DFT results

Compound, Case, Functional, Remark, Result
amorphous In-Ga-Zn oxide (In:Ga:Zn = 2:3:1), "O atom (bonded to 2 In and 2 Ga; 2.63 Å from the defect) at an O vacancy holding one H (charge -1; as H on metal; the missing O was bonded to 2 In and 2 Ga; nearest metals Ga at 1.8 Å, In at 2.4 Å, Ga at 2.5 Å, In at 3.1 Å and In at 3.3 Å)", HSE06 on r²SCAN geometries, "such values missed their lab check; a learned potential made the glass; it may ionize in a larger cell; metals trap two of the electrons, and in HSE06 such forms are almost never as stable as charge +1", quadrupole coupling C_Q of ¹⁷O -2.76 MHz
amorphous Ga-Zn oxide (Ga:Zn = 1:1), "O atom (bonded to 2 Ga and 1 Zn; 2.87 Å from the defect) at interstitial H (charge -1; as H on metal; nearest metals Zn at 1.6 Å, Zn at 1.7 Å, Ga at 3.2 Å, Ga at 3.2 Å and Ga at 3.5 Å)", r²SCAN, such values missed their lab check; a learned potential made the glass; usually not the lowest form at this charge; includes a lasting rearrangement of the glass, quadrupole coupling C_Q of ¹⁷O 5.07 MHz; field-gradient asymmetry η 0.89
amorphous In-Zn-O with In:Zn = 1:5, "O atom (bonded to 4 Zn; 3.54 Å from the defect) at an O vacancy holding one H (charge +1; as H on metal; the missing O was bonded to 1 In and 3 Zn; nearest metals Zn at 2.1 Å, Zn at 2.2 Å, Zn at 2.4 Å, In at 2.4 Å and Zn at 3.1 Å)", HSE06 on r²SCAN geometries, "such values missed their lab check; a learned potential made the glass; the sign means little, as η is near 1", quadrupole coupling C_Q of ¹⁷O -2.06 MHz
amorphous Ga-Zn oxide (Ga:Zn = 2:1), "O atom (bonded to 2 Ga and 1 Zn; 2.64 Å from the defect) at an O vacancy (charge 0; the missing O was bonded to 2 Ga and 1 Zn; nearest metals Zn at 1.5 Å, Ga at 1.6 Å, Ga at 1.8 Å, Ga at 3.1 Å and Ga at 3.3 Å)", r²SCAN, such values missed their lab check; a learned potential made the glass, quadrupole coupling C_Q of ¹⁷O -5.66 MHz; field-gradient asymmetry η 0.62
amorphous In-Ga-Zn-O (In:Ga:Zn = 1:4:1), "O atom (bonded to 3 Ga; 3.36 Å from the defect) at an O vacancy with one H 2.0 Å away (charge -1; as H on metal; the missing O was bonded to 1 In and 2 Ga; the metals nearest to the vacant site are Ga at 1.5 Å, In at 1.6 Å, Ga at 2.3 Å, Ga at 3.3 Å and Zn at 3.6 Å)", r²SCAN, "such values missed their lab check; a learned potential made the glass; metals trap two of the electrons, and in HSE06 such forms are almost never as stable as charge +1", quadrupole coupling C_Q of ¹⁷O 5.43 MHz; field-gradient asymmetry η 0.30
amorphous Ga-Zn-O with Ga:Zn = 1:5, "O atom (of a hydroxyl; neighbours Ga at 1.85 Å (which has 4 O), Zn at 1.93 Å (4 O); H at 1.012 Å; 1.01 Å from the defect) at interstitial H (charge -1; as a hydroxyl; nearest metals Ga at 2.2 Å, Ga at 2.5 Å, Zn at 2.6 Å, Zn at 2.6 Å and Zn at 2.9 Å)", HSE06 on r²SCAN geometries, "such values missed their lab check; a learned potential made the glass; it may ionize in a larger cell; metals trap two of the electrons, and in HSE06 such forms are almost never as stable as charge +1", quadrupole coupling C_Q of ¹⁷O 5.19 MHz; field-gradient asymmetry η 0.54
amorphous In-Zn-O with In:Zn = 1:1, "O atom (bonded to 2 In and 2 Zn; 3.50 Å from the defect) at interstitial H (charge -1; as a hydroxyl; nearest metals In at 2.2 Å, Zn at 2.3 Å, Zn at 2.3 Å, Zn at 2.5 Å and Zn at 2.8 Å)", LAK on r²SCAN geometries, "such values missed their lab check; a learned potential made the glass; it may ionize in a larger cell; metals trap two of the electrons, and in HSE06 such forms are almost never as stable as charge +1", quadrupole coupling C_Q of ¹⁷O -2.99 MHz
amorphous In-Ga-Zn oxide (In:Ga:Zn = 1:3:6), "O atom (bonded to 3 Zn; 3.14 Å from the defect) at an O vacancy (charge +2; the missing O was bonded to 1 Ga and 3 Zn; nearest metals Zn at 2.0 Å, Zn at 2.5 Å, Zn at 2.8 Å, Zn at 2.8 Å and Ga at 3.0 Å)", HSE06 on r²SCAN geometries, such values missed their lab check; a learned potential made the glass; includes a lasting rearrangement of the glass, quadrupole coupling C_Q of ¹⁷O 5.37 MHz
amorphous In-Ga-O with In:Ga = 3:1, "O atom (bonded to 2 In and 1 Ga; 3.11 Å from the defect) at an O vacancy (charge 0; the missing O was bonded to 3 In and 1 Ga; nearest metals Ga at 1.6 Å, In at 2.0 Å, In at 2.3 Å, In at 2.7 Å and Ga at 3.4 Å)", LAK on r²SCAN geometries, such values missed their lab check; a learned potential made the glass; it may ionize in a larger cell, quadrupole coupling C_Q of ¹⁷O 3.65 MHz
amorphous In-Ga-Zn oxide (In:Ga:Zn = 1:1:4), "O atom (neighbours Ga at 1.94 Å (which has 4 O), Zn at 1.97 Å (4 O), Zn at 2.06 Å (4 O), Zn at 2.13 Å (4 O); 2.93 Å from the defect) at an O vacancy holding one H (charge +1; as H on metal; the missing O was bonded to 1 Ga and 2 Zn; nearest metals Ga at 1.8 Å, Zn at 2.1 Å, Zn at 2.8 Å, Zn at 3.2 Å and Zn at 3.3 Å)", r²SCAN, such values missed their lab check; a learned potential made the glass, quadrupole coupling C_Q of ¹⁷O 2.70 MHz; field-gradient asymmetry η 0.44
amorphous InGaZnO4 (cooled at 3 K/ps), "O atom (bonded to 2 Ga and 2 Zn; 3.84 Å from the defect) at interstitial H (charge -1; as a hydroxyl; nearest metals Ga at 2.3 Å, Zn at 2.4 Å, Zn at 2.5 Å, Zn at 2.6 Å and In at 2.6 Å)", LAK on r²SCAN geometries, "such values missed their lab check; a learned potential made the glass; it may ionize in a larger cell; metals trap two of the electrons, and in HSE06 such forms are almost never as stable as charge +1", quadrupole coupling C_Q of ¹⁷O 3.66 MHz
amorphous Ga-Zn-O with Ga:Zn = 1:2, "O atom (bonded to 1 Ga and 2 Zn; 2.72 Å from the defect) at interstitial H (charge +1; as a hydroxyl; nearest metals Ga at 2.3 Å, Zn at 2.4 Å, Ga at 2.4 Å, Ga at 2.6 Å and Zn at 2.7 Å)", r²SCAN, such values missed their lab check; a learned potential made the glass, quadrupole coupling C_Q of ¹⁷O 3.29 MHz; field-gradient asymmetry η 0.78
amorphous In-Ga-O with In:Ga = 1:1, "O atom (bonded to 2 In and 1 Ga at 1.80 to 2.16 Å), undefected host, quenched structure no. 5", HSE06 on r²SCAN geometries, such values missed their lab check; a learned potential made the glass, quadrupole coupling C_Q of ¹⁷O 5.61 MHz
amorphous In-Ga-Zn oxide (In:Ga:Zn = 3:1:1), "O atom (bonded to 1 In, 1 Ga and 1 Zn at 1.81 to 2.11 Å), defect-free, quenched sample 6", r²SCAN, such values missed their lab check; a learned potential made the glass, quadrupole coupling C_Q of ¹⁷O 5.75 MHz; field-gradient asymmetry η 0.41
amorphous In-Zn-O with In:Zn = 1:2, "O atom (neighbours Zn at 1.92 Å (which has 4 O), In at 2.08 Å (4 O), In at 2.15 Å (5 O), Zn at 2.19 Å (5 O); 3.19 Å from the defect) at interstitial H (charge -1; as H on metal; nearest metals In at 1.8 Å, Zn at 1.9 Å, Zn at 2.1 Å, In at 2.9 Å and In at 2.9 Å)", HSE06 on r²SCAN geometries, "such values missed their lab check; a learned potential made the glass; usually not the lowest form at this charge; the sign means little, as η is near 1", quadrupole coupling C_Q of ¹⁷O -1.56 MHz; field-gradient asymmetry η 0.91
Ga2O3 (amorphous), "O atom (bonded to 3 Ga; 3.44 Å from the defect) at interstitial H (charge -1; as H on metal; nearest metals Ga at 1.5 Å, Ga at 2.5 Å, Ga at 2.8 Å, Ga at 3.0 Å and Ga at 3.2 Å)", LAK on r²SCAN geometries, such values missed their lab check; a learned potential made the glass; usually not the lowest form at this charge; includes a lasting rearrangement of the glass, quadrupole coupling C_Q of ¹⁷O 5.13 MHz
amorphous In-Zn-O with In:Zn = 1:3, "O atom (bonded to 4 Zn; 3.88 Å from the defect) at an O vacancy holding two H (charge 0; as two H on metals; the missing O was bonded to 3 In and 1 Zn; nearest metals In at 1.7 Å, Zn at 2.3 Å, In at 2.4 Å, In at 2.7 Å and In at 3.6 Å)", LAK on r²SCAN geometries, such values missed their lab check; a learned potential made the glass, quadrupole coupling C_Q of ¹⁷O -2.45 MHz
amorphous In-Ga-Zn-O (In:Ga:Zn = 4:1:1), "O atom (bonded to 1 In, 1 Ga and 2 Zn; 2.89 Å from the defect) at an O vacancy with one H 3.2 Å away (charge -1; as H on metal; the missing O was bonded to 2 In, 1 Ga and 1 Zn; the metals nearest to the vacant site are Ga at 1.5 Å, In at 1.9 Å, In at 2.1 Å, Ga at 3.7 Å and In at 3.8 Å)", LAK on r²SCAN geometries, "such values missed their lab check; a learned potential made the glass; it may ionize in a larger cell; metals trap two of the electrons, and in HSE06 such forms are almost never as stable as charge +1; includes a lasting rearrangement of the glass", quadrupole coupling C_Q of ¹⁷O -2.53 MHz
amorphous In-Ga-O with In:Ga = 1:5, "O atom (bonded to 1 In and 2 Ga; 2.82 Å from the defect) at an O vacancy with one H 4.1 Å away (charge +1; as H on metal; the missing O was bonded to 3 Ga; the metals nearest to the vacant site are Ga at 2.2 Å, Ga at 2.6 Å, Ga at 2.9 Å, Ga at 3.1 Å and Ga at 3.1 Å)", LAK on r²SCAN geometries, such values missed their lab check; a learned potential made the glass, quadrupole coupling C_Q of ¹⁷O 4.89 MHz
amorphous In-Ga-Zn-O (In:Ga:Zn = 5:1:6), "O atom (bonded to 1 In and 3 Zn at 1.99 to 2.38 Å), undefected host, quenched structure no. 7", r²SCAN, "such values missed their lab check; a learned potential made the glass; the sign means little, as η is near 1", quadrupole coupling C_Q of ¹⁷O -3.54 MHz; field-gradient asymmetry η 0.99
amorphous In-Ga-Zn-O (In:Ga:Zn = 3:2:1), "O atom (bonded to 3 In and 1 Zn; 2.55 Å from the defect) at an O vacancy holding one H (charge +1; as H on metal; the missing O was bonded to 2 In and 1 Ga; nearest metals In at 1.9 Å, In at 2.1 Å, Ga at 2.7 Å, Ga at 3.1 Å and Ga at 3.4 Å)", HSE06 on r²SCAN geometries, "such values missed their lab check; a learned potential made the glass; the sign means little, as η is near 1", quadrupole coupling C_Q of ¹⁷O 2.18 MHz
amorphous In-Ga-O with In:Ga = 1:2, "O atom (bonded to 1 In and 2 Ga; 3.62 Å from the defect) at an O vacancy holding two H (charge +2; as one H on metal and a hydroxyl; the missing O was bonded to 1 In and 2 Ga; nearest metals Ga at 1.9 Å, In at 2.2 Å, Ga at 2.5 Å, Ga at 2.8 Å and Ga at 3.6 Å)", r²SCAN, such values missed their lab check; a learned potential made the glass, quadrupole coupling C_Q of ¹⁷O 4.74 MHz; field-gradient asymmetry η 0.56
amorphous In-Ga-Zn oxide (In:Ga:Zn = 1:2:1), "O atom (bonded to 1 In, 1 Ga and 1 Zn; to 1 In, 1 Ga and 2 Zn without the defect; 3.92 Å from the defect) at interstitial H (charge -1; as a hydroxyl; nearest metals Zn at 2.3 Å, Zn at 2.4 Å, Ga at 2.6 Å, Zn at 2.8 Å and Ga at 3.1 Å)", r²SCAN, "such values missed their lab check; a learned potential made the glass; metals trap two of the electrons, and in HSE06 such forms are almost never as stable as charge +1", quadrupole coupling C_Q of ¹⁷O 4.40 MHz; field-gradient asymmetry η 0.38
amorphous In-Ga-Zn oxide (In:Ga:Zn = 2:1:2), "O atom (bonded to 3 In and 1 Ga; 3.89 Å from the defect) at interstitial H (charge -1; as a hydroxyl; nearest metals Zn at 2.6 Å, In at 2.6 Å, In at 2.9 Å, In at 2.9 Å and In at 3.0 Å)", LAK on r²SCAN geometries, "such values missed their lab check; a learned potential made the glass; it may ionize in a larger cell; metals trap two of the electrons, and in HSE06 such forms are almost never as stable as charge +1", quadrupole coupling C_Q of ¹⁷O -3.11 MHz